First-principles data

crystal	space group	system	method	remark	result
PtZrS₄	C2/m	-1.6% [001] uniaxial strain	rVV10	-	conduction-band effective mass 0.40 m_e
SnSi2Ge3	I-4m2	+1.5% biaxial strain in the (001) plane	DFT-r2SCAN	-	calculated smallest direct gap 0.364 eV
PdPt₃GeSi₃	Pm	biaxial ε∥ = -1.5%, (100) plane	DFT-PBEsol	-	density of states within about 0.2 eV of the Fermi energy 0.242 states/eV per atom; E_strain 5.893 meV atom⁻¹; avg. in-plane stress (+ = tension) -4.025 GPa
lead selenide	-	isolated sheet	DFT-PBEsol	-	calculated band gap Eg 1.11 eV
InBN₂	P3m1	-	vdW-DF	-	directional harmonic mean hole mass ⟨1/mh*⟩⁻¹ 0.320 m_e
ZrTa2Nb3N6	C2/m	-	DFT-r2SCAN	doubtful: the cell's symmetry or starting geometry may have kept it from a lower structure	density of states within about 0.4 eV of the Fermi energy 0.410 states/eV per atom
monoclinic WO3	P21/c	+1.8% shear strain between [100] and [010]	DFT-PBE	doubtful: the cell may not be fully relaxed	directional harmonic mean hole mass ⟨1/mh*⟩⁻¹ 1.690 m_e; E_strain 0.913 meV atom⁻¹; tangential stress 1.111 GPa
NiSBr	-	isolated sheet, uniaxial strain of +3% parallel to the shortest primitive vector	PET-OMat-S (machine-learned potential)	-	E_strain 5.578 meV atom⁻¹; σ2D (uniaxial, tensile positive) 2.218 N/m
Ni₉PtFeMn	P4mm	under +2.4% shear between [110] and [001]	DFT-PBE	-	total magnetic moment per atom 1.01 Bohr magnetons per atom
W2SeO9	Cmmm	on the lattice of W2CrO9	DFT-PBE	doubtful	density of states within about 0.4 eV of the Fermi energy 0.224 states/eV per atom
WHfCN	P3m1	-	DFT-PBE	-	formation enthalpy -0.58 eV/atom
Cu₃Se₂	P4̄2₁m	biaxial ε∥ = -1%, (001) plane	DFT (LDA)	-	density of states within about 0.2 eV of the Fermi energy 0.818 states/eV per atom
ordered PbS₀.₄Se₀.₆	R3̄m	+1.5% [112̄0] uniaxial strain	PET-OMat-S (machine-learned potential)	-	cell volume per atom 28.9 Å3/atom
rock-salt vanadium monohydride	Fm3̄m	-	DFT (LDA)	-	cell volume per atom 7.2 Å3/atom
Na6ZnSn2	C2/m	+2.4% biaxial strain in the (010) plane	DFT-PBE	-	density of states within about 0.2 eV of the Fermi energy 0.141 states/eV per atom
W₂ZnCdO₈	P2	+1.6% [001] uniaxial strain	CHGNet 0.3.0 (machine-learned potential)	-	E_strain 1.226 meV atom⁻¹; stress along the uniaxial loading direction (positive for tension) 1.987 GPa
SrMnTiSe4	Imma	+1.5% biaxial strain in the (001) plane	PET-OMat-S (machine-learned potential)	-	E_strain 2.395 meV atom⁻¹; avg. in-plane stress (+ = tension) 0.917 GPa
Al4TeSeP2	Fmm2	-	DFT-PBEsol	-	volumetric mass density 3.756 g cm⁻³; average distance from each atom to its closest neighbor 2.464 Å; a-axis length 6.228 Å; unit-cell edge length b 9.523 Å; unit-cell edge length c 11.22 Å; mean P-site bond distance (CN = 2) 2.366 Å
Sn₃HfO₈	C2/m	biaxial ε∥ = +0.8%, (001) plane	DFT-PBEsol	-	calculated smallest direct gap 1.826 eV
GdYO₃	P3m1	-2% [11̄00] uniaxial strain	DFT-PBEsol	-	cell volume per atom 13.5 Å3/atom
Nb₂ScAgO₇	I4̄m2	2.5 GPa	r2SCAN+rVV10	-	cell volume per atom 13.6 Å3/atom
zinc oxide	-	biaxial ε∥ = +1.5%, (0001) plane	DFT-PBE	-	εzz (z normal to the (0001) plane) -1.407 %
BiScO₂Te	I4mm	-	PET-OMAD-S (machine-learned potential)	without LO-TO splitting	highest-frequency Γ mode without LO–TO splitting 466 cm⁻¹
EuZnAlP2	P21/m	+1.5% uniaxial strain along [010]	DFT-PBE	-	largest atomic spin magnetic moment 6.545 μ_B; stress along the uniaxial loading direction (positive for tension) 1.142 GPa